| formula | system | method | remark | ¹¹⁵In quadrupole coupling C_Q (eQV_zz/h) [MHz] | asymmetry parameter η of the electric field gradient tensor |
|---|---|---|---|---|---|
| low-density a-InGaZnO₄ (ρ = 5.24 g/cm³) | In atom (bonded to 5 O at 2.05 to 2.30 Å), defect-free, quenched sample 2 | DFT (r2SCAN) | such values missed their lab check, which had only other elements; a learned potential made the glass | 254 | 0.73 |